DFT results

[transition-state theory on optB88-vdW//r2SCAN+rVV10] clean (110) surface of molybdenum, reaction C2H3O* + H2O → C2H4O + OH* at a full inhibitor layer of acetic acid (bound by AcOH → C2H3O* + O* + ½ H2; 3.9 per nm²), 1.54 nm² cell, gas at 10 Pa (remark: r2SCAN+rVV10 missed its lab check on layers' densities and losses): Arrhenius activation energy E_a with the adsorbed state as initial state, T = 250 °C = 0.75 eV, decadic logarithm of the rate coefficient in s⁻¹ for reaction out of the adsorbed state at 250 °C = 2.8, log10 of the reverse rate constant in s⁻¹ at 250 °C = 5.4, −k_B d ln k_des/d(1/T) of the gaseous product at 250 °C = 0.99 eV, decadic logarithm of the rate constant for release of the gaseous product from the surface in s⁻¹ at 250 °C = 9.0, log10 γ (γ = reaction probability per collision) at 250 °C = -8.5
[transition-state theory on optB88-vdW//r2SCAN+rVV10] amorphous SiO2 with 4.1 OH/nm², reaction O-H* + Hf(OtBu)4 → O-Hf(OtBu)3* + tBuOH (Hf(OtBu)4 = tetrakis(tert-butoxo)hafnium) at a full inhibitor layer of bis(dimethylamino)dimethylsilane (bound by SiMe2(NMe2)2 + H* → SiC4H12N* + C2H7N; 2.1 per nm²), 1.45 nm² cell, gas at 10 Pa (remark: not checked against measurements; crowded by its periodic images; one patch of a glass that a learned potential made; the slab has a lower form; with estimated vibrations): Arrhenius activation energy E_a with the adsorbed state as initial state, T = 250 °C = 1.56 eV, decadic logarithm of the rate coefficient in s⁻¹ for reaction out of the adsorbed state at 250 °C = -4.2